First-principles data

(0 1 0) orthorhombic Sc3As2 surface [Pnma], film thickness 3.9 Å by HISS -> calculated band-gap energy 0.00 eV
Cu3Al [P63/mmc], (10-10) surface, 8.9 Å film by HSE06 hybrid DFT -> calculated band-gap energy 0.00 eV
Ta4Si3 [I4/mmm] by mBEEF -> calculated band-gap energy 0.00 eV
(11-20) trigonal AlGa2Ni3 surface [P-3m1], film thickness 8.1 Å by HSE06 hybrid DFT -> calculated band-gap energy 0.00 eV
KBiO2 [C2/c] by HSE06 hybrid DFT -> calculated band-gap energy 2.87 eV
(11-20) rhombohedral ordered Ag3In0.5Al0.5 surface [R-3], film thickness 3.8 Å by SOGGA -> calculated band-gap energy 0.00 eV
(0 0 1) orthorhombic ZrHf2CN2 surface [Immm], film thickness 9.7 Å by r2SCAN meta-GGA -> calculated band-gap energy 0.00 eV
VCuAl, (001) film, about 8 Å thick, with Au for the outermost Cu by HISS -> calculated band-gap energy 0.00 eV
(1 0 0) monoclinic Pt7Rh3 surface [C2/m], film thickness 6.9 Å by HSE06 hybrid DFT -> calculated band-gap energy 0.00 eV
(0 1 0) monoclinic BiRhSr surface [P2_1/m], film thickness 6.8 Å by HSE06 hybrid DFT -> calculated band-gap energy 0.00 eV
Cu2Si [P-62m], (10-10) surface, 21.9 Å film by HISS -> calculated band-gap energy 0.00 eV
cubic Li2S by LDA (VWN) -> calculated band-gap energy 3.17 eV